Simulation summary

Within r2SCAN, a neutral Mn vacancy (site 1 of 4) in NbMn8Ru3 in P3m1 (36-atom cell) is found to have a mean outward shift of the defect site's first shell of neighbours of -0.040 Å and a largest shift of a host atom of 0.068 Å.